DFT results

DFT (LDA) gives Ce-doped polar orthorhombic ZrO2 (Pca2₁) with Ce on 6.25% of cation sites ((111) film at +1% biaxial strain, one quasi-random Zr30Ce2O64 cell, uniform polarization reversal with the polar and spacer layers swapping roles) (remark: not checked against measurements) a polarisation switching barrier of 24.2 meV per formula unit, an energy difference between the reversed and initial states at fixed dopant positions of 0.0 meV per formula unit and a ½ΔP on switching, c-axis component of 50.9 μC/cm².
r²SCAN+rVV10 predicts that wurtzite-type GaN with lithium substituted on 4.17% and hafnium on 8.33% of the cation sites (stress-free, one quasi-random Ga42Hf4Li2N48 cell, lowest unconstrained path found for polarization reversal in 48 formula units) (remark: not checked against measurements) has a polarisation switching barrier of 96.2 meV per formula unit.
r²SCAN+rVV10 gives polar orthorhombic (Pca21) ZrO2 with La on 6.25% of the cation sites and F on 3.12% of the anion sites (stress-free, one quasi-random Zr30La2O62F2 cell, uniform polarization reversal through the tetragonal structure) (remark: not checked against measurements) a polarisation switching barrier of 37.9 meV per formula unit, an energy difference between the reversed and initial states at fixed dopant positions of 13.4 meV per formula unit and a ½ΔP on switching, c-axis component of 47.6 μC/cm².
HSE06 on r²SCAN+rVV10 geometries predicts that polar Pca2₁ HfO2 containing La on 6.25% of cation sites together with compensating O-site vacancies on 1.56% of O sites ((001) film at +2% biaxial strain, one quasi-random Hf30La2O63 cell, lowest unconstrained path found for polarization reversal in 32 formula units) (remark: not checked against measurements) has a polarisation switching barrier of 39.0 meV per formula unit.
r²SCAN+rVV10 gives wurtzite GaN with Be on 4.17% of the cation sites and Ti on 4.17% of the cation sites (stress-free, one quasi-random Ga44Be2Ti2N48 cell, uniform polarization reversal through the layered hexagonal structure) (remark: not checked against measurements) a polarisation switching barrier of 435.5 meV per formula unit, an energy difference between the reversed and initial states at fixed dopant positions of -0.8 meV per formula unit and a ½ΔP on switching, c-axis component of 134.5 μC/cm².
DFT (r2SCAN) predicts that wurtzite-type AlN with calcium substituted on 8.33% and hafnium on 8.33% of the cation sites ((0001) film at +1% biaxial strain, one quasi-random Al40Ca4Hf4N48 cell, uniform polarization reversal through the layered hexagonal structure) (remark: not checked against measurements) has a polarisation switching barrier of 304.3 meV per formula unit, an energy difference between the reversed and initial states at fixed dopant positions of 14.3 meV per formula unit and a ½ΔP on switching, c-axis component of 117.2 μC/cm².
DFT (r2SCAN) predicts that polar orthorhombic (Pca21) HfO2 with Mg on 6.25% of the cation sites and Ta on 12.5% of the cation sites (stress-free, one quasi-random Hf26Ta4Mg2O64 cell, lowest unconstrained path found for polarization reversal in 32 formula units) (remark: not checked against measurements; the saddle is unconfirmed) has a polarisation switching barrier of 29.9 meV per formula unit.
DFT-PBEsol predicts that the polar Pca2₁ phase of ZrO2 with 6.25 cat.% La and 3.12 cat.% W (stress-free, one quasi-random Zr29La2WO64 cell, uniform polarization reversal through the tetragonal structure) (remark: not checked against measurements) has a polarisation switching barrier of 23.3 meV per formula unit, an energy difference between the reversed and initial states at fixed dopant positions of -9.1 meV per formula unit and a ½ΔP on switching, c-axis component of 51.3 μC/cm².
HSE06 on r²SCAN+rVV10 geometries gives the polar Pca2₁ phase of Hf0.5Zr0.5O2 with 12.5 cat.% Sc and 6.25 cat.% Mo (stress-free, one quasi-random Hf13Zr13Sc4Mo2O64 cell, uniform polarization reversal through the tetragonal structure) (remark: not checked against measurements) a polarisation switching barrier of 26.2 meV per formula unit.
DFT (r2SCAN) predicts that wurtzite-type AlN with magnesium substituted on 8.33% and hafnium on 8.33% of the cation sites ((0001) film at -3% biaxial strain, one quasi-random Al40Mg4Hf4N48 cell, lowest unconstrained path found for polarization reversal in 48 formula units) (remark: not checked against measurements) has a polarisation switching barrier of 89.1 meV per formula unit.
DFT-PBEsol predicts that wz-ZnO with a cation-site Be concentration of 25% ((0001) film at -1% biaxial strain, one quasi-random Zn36Be12O48 cell, lowest unconstrained path found for polarization reversal in 48 formula units) (remark: not checked against measurements) has a polarisation switching barrier of 47.6 meV per formula unit.
HSE06 on r²SCAN+rVV10 geometries gives Sc,H-codoped polar orthorhombic HfO2 (Pca2₁) with Sc on 3.12% of cation sites and H on 1.56% of anion sites (stress-free, one quasi-random Hf31ScO63H cell, lowest unconstrained path found for polarization reversal in 32 formula units) (remark: not checked against measurements) a polarisation switching barrier of 69.3 meV per formula unit.
DFT (r2SCAN) predicts that wurtzite-type AlN with magnesium substituted on 8.33% and silicon on 8.33% of the cation sites ((0001) film at +2% biaxial strain, one quasi-random Al40Mg4Si4N48 cell, lowest unconstrained path found for polarization reversal in 48 formula units) (remark: not checked against measurements) has a polarisation switching barrier of 73.2 meV per formula unit.
DFT-PBEsol predicts that polar Pca2₁ ZrO2 containing Mg on 6.25% of cation sites together with compensating O-site vacancies on 3.12% of O sites ((001) film at 0% biaxial strain, one quasi-random Zr30Mg2O62 cell, uniform polarization reversal with the polar and spacer layers swapping roles) (remark: not checked against measurements; the polar phase is strongly distorted) has a polarisation switching barrier of 30.2 meV per formula unit, an energy difference between the reversed and initial states at fixed dopant positions of 26.8 meV per formula unit and a ½ΔP on switching, c-axis component of 43.1 μC/cm².
DFT-PBEsol gives polar orthorhombic (Pca21) ZrO2 with Sr on 6.25% of the cation sites and compensating vacancies on 3.12% of the O sites ((001) film at 0% biaxial strain, one quasi-random Zr30Sr2O62 cell, lowest unconstrained path found for polarization reversal in 32 formula units) (remark: not checked against measurements) a polarisation switching barrier of 26.0 meV per formula unit.
DFT (LDA) predicts that polar Pca2₁ HfO2 containing Gd on 12.5% of cation sites together with compensating O-site vacancies on 3.12% of O sites ((001) film at +2% biaxial strain, one quasi-random Hf28Gd4O62 cell, uniform polarization reversal with the polar and spacer layers swapping roles) (remark: not checked against measurements) has a polarisation switching barrier of 40.4 meV per formula unit, an energy difference between the reversed and initial states at fixed dopant positions of 34.3 meV per formula unit and a ½ΔP on switching, c-axis component of 37.1 μC/cm².